First-principles data

Ni6SnTe2 [I4mm]; r2SCAN meta-GGA; density: 8.86 g/cm^3; energy relative to competing phases: 38 meV per atom; cohesion energy: 4.11 eV per atom; density of states at the Fermi level: 0.56 per eV per atom